1. ScPrS$_3$ (Pnma): r2SCAN shifted to the HSE06 gap index of refraction along a at a wavelength of 589 nm 2.84, refractive index along the b axis at 589 nm 2.76, refractive index for 589 nm light polarised parallel to the c-axis 2.78
2. Cs$_3$Br$_3$F (C2/m): r2SCAN+rVV10 shifted to the HSE06 gap refractive index at 589 nm normal to the bc plane 1.64, refractive index along the b axis at 589 nm 1.89, refractive index for 589 nm light polarised parallel to the c-axis 2.27